DFT results

cubic Al1 N6 Ta3 in #206; DFT-r2SCAN; net magnetic moment: 0.00 μB per atom
PON in R32; DFT-r2SCAN; volume: 14.1 Å³ per atom
cubic Ga4 Mg1 O8 Tl1 in #216; DFT-r2SCAN; volume: 11.4 Å³ per atom
orthorhombic B2 Ta5 W4 (101) in #65; DFT-r2SCAN; work function: 4.78 eV
stannite Ag2ZnSiSe4 in #121; HSEsol; net magnetic moment: 0.00 μB per atom
monoclinic ordered Hf0.5Zr0.5Cl4 in #3; r2SCAN+rVV10; net magnetic moment: 0.00 μB per atom
Sc2BiTe in P-6m2, (10-10) surface; r2SCAN+rVV10; surface energy: 0.93 J/m²
rhombohedral Cs1 Ge7 P15 (10-11) in #160; r2SCAN+rVV10 (remark: may be polar); surface energy: 0.81 J/m²
orthorhombic Al1 F6 N1 O1 Zn1 (101) in #62; DFT-r2SCAN; ionization potential: 7.62 eV
BaS8 in C2; DFT-r2SCAN; energy above competing phases: 37 meV/atom
tetragonal Os3 Sc1 Ti2 in #123, spin-orbit: if heavy; the Boltzmann equation for a metal (on r2SCAN's electron-phonon coupling, with PBEsol's spin-orbit correction); phonon-limited resistivity at 300 K in r2SCAN, with any correction for spin-orbit coupling: 7.59 μΩ cm; phonon-limited resistivity at 300 K along the best direction in r2SCAN, with any correction for spin-orbit coupling: 6.79 μΩ cm; ratio of the highest to the lowest resistivity by direction in r2SCAN, with any correction for spin-orbit coupling: 1.46; mean free path of electrons at 300 K in r2SCAN, with any correction for spin-orbit coupling: 21.1 nm; Drude lifetime of the electrons at 300 K in r2SCAN, with any correction for spin-orbit coupling: 25.9 fs; resistivity at 300 K of a square wire 8 nm wide in r2SCAN, with any correction for spin-orbit coupling: 21.8 μΩ cm
rhombohedral Al4 C4 Mg3 S1 in #166; DFT-r2SCAN; net magnetic moment: 0.00 μB per atom